compound	case	method	remark	activation barrier with respect to the separately adsorbed reactants [eV]
Al(N(CH3)2)2(a) + ZrBr4(a) → Al(N(CH3)2)2Br(a) + ZrBr3(a) on Al-terminated D023-ZrAl3 (110)	-	r2SCAN+rVV10//rev-vdW-DF2	the same calculation in rev-vdW-DF2 missed its lab check	0.67
reaction Rh(acac)(cod)* + O* → Rh(cyclo[CCH2CH2CHCHCH2CH2CH])(acac)* + OH* on Rh(100)	acac: acetylacetonate, cod: 1,5-cyclooctadiene	RPBE//rev-vdW-DF2	-	0.56